Simulation summary

Within DFT (r2SCAN), orthorhombic Pt<sub>8</sub>Ce<sub>2</sub>P (Amm2) is found to have a 5d-projected electron count per Ce site in the occupied bands of 2.0, an occupied Ce 5d band center relative to the Fermi level of -3.46 eV, a 4f-projected electron count per Ce site in the occupied bands of 1.2, an occupied Ce 4f band center relative to the Fermi level of -0.42 eV, a 5d-projected electron count per Pt site in the occupied bands of 8.9 and an occupied Pt 5d band center relative to the Fermi level of -3.60 eV. Within r2SCAN+rVV10, KMnP2Se7 (P1) is found to have an average atomic basin volume of potassium from Bader analysis of 23.0 Å^3, an average atomic basin volume of manganese from Bader analysis of 11.5 Å^3, an average atomic basin volume of phosphorus from Bader analysis of 14.9 Å^3 and an average atomic basin volume of selenium from Bader analysis of 32.6 Å^3. monoclinic WNb<sub>2</sub>S<sub>6</sub> (C2/m) was studied in r2SCAN+rVV10, where its intraband plasma frequency equals 1.82 eV, its Fermi-surface rms average of v<sub>F</sub> equals 2.70 ×10⁵ m/s, its interconnect figure of merit ρλ equals 44.3 ×10⁻¹⁶ Ω m², its ω<sub>p</sub>,min equals 1.02 eV, its highest plasma frequency ω<sub>p</sub> in any direction equals 2.62 eV and its best-axis ρλ equals 22.8 ×10⁻¹⁶ Ω m². Within r2SCAN+rVV10, monoclinic PuRb<sub>2</sub>Br<sub>4</sub>Cl<sub>2</sub> (C2/m) is found to have a net spin moment of 0.00 μ_B/atom.